With r2SCAN, we obtain for the boron-hafnium pair (B_{Al}–Hf_{Al}) in AlN (aluminum nitride) (charge +1) (remark: such values missed their lab check) an initial-state N 1s core-level binding energy shift relative to the pristine crystal for an atom 3.3 Å from the defect center of 0.97 eV and an initial-state N 1s core-level binding energy shift relative to the pristine crystal for an atom 3.5 Å from the defect center of 0.73 eV.